Computed values

[DFT-r2SCAN] monoclinic Sr2InAsO6 (P21/c): formation enthalpy = -2.3 eV atom⁻¹
[r2SCAN+rVV10] orthorhombic BaCaLuSn2Se (Pmmn): bulk elastic modulus = 51 GPa
[DFT-r2SCAN] Ti9Be4C9 (R-3m): shear modulus G = 202 GPa, modulus of elasticity = 473 GPa
[DFT-r2SCAN] Zr4PtC3 (P63/mmc), rich: C: surface energy of the easiest face's energetically favored termination at the upper limit of the C chemical potential = 1.67 J/m2, WF of the most easily formed facet in its most stable termination at the carbon-rich chemical potential limit = 4.07 eV
[r2SCAN+U+rVV10] monoclinic NaCo2O4 (P21/m), (001)-oriented surface: VBM depth below vacuum = 2.7 eV
[r2SCAN+rVV10] monoclinic HfGe2MoTe3O2F16 (C2): atomic volume = 15 Å3/atom
[r2SCAN+rVV10] hexagonal CsBe5Hf6AsTe6 (P-62m): volumetric mass density = 7.08 g/cm³, formation energy with respect to competing phases = 131 meV atom⁻¹, E_coh = 4.79 eV atom⁻¹, density of states at the Fermi level = 0.48 per eV per atom
[DFT-r2SCAN] tetragonal Hf4TiN4 (I4/m): bulk elastic modulus = 227 GPa
[DFT-r2SCAN] triclinic Cr4O3(AsO4)2 (P-1): net magnetization = 0.0 μ_B/atom
[DFT-r2SCAN] cubic TiCr2 (Fd-3m), (111)-oriented surface, non-spin-polarized: surface energy σ = 3.4 J/m2
[DFT-PBEsol] cubic ThV53 (Pm-3m): volumetric mass density = 6.85 g/cm³, formation energy with respect to competing phases = 23 meV atom⁻¹, density of states at the Fermi level = 1.55 per eV per atom
[r2SCAN+U] monoclinic LiMnO2 (P21/c): computed smallest valence-to-conduction band separation at the same k-point = 1.74 eV
[DFT-HSE06] Ca5Mn11BeZnP12 (P1): computed Eg = 1.4 eV
[DFT-r2SCAN] rhombohedral Ca3(BO3)2 (R-3c), (10-14)-oriented surface: surface energy σ = 0.8 J/m2
[DFT-r2SCAN] orthorhombic CaHf2N3 (Fddd): net magnetization = 0.0 μ_B/atom
[r2SCAN+rVV10] tetragonal KSrCa3Co8GaGe7 (P4/nmm), (001)-oriented surface: workfunction = 2.4 eV